First-principles data

* clean TiN(100) slab, surface N atom (bonded to 5 Ti, and to W of the adsorbate; level with the adsorbate-free surface's top heavy atom) beside the adsorbed product of the step WCl5 → WCl4* + Cl*, surface coverage 0.86 nm⁻²: r2SCAN+rVV10 (remark: may be in another magnetic state; the product may have lower forms) distance from N to its nearest bonded Ti neighbour 1.99 angstrom, N-Ti bond length (max) 2.19 angstrom, d(N–W_ads) 1.98 angstrom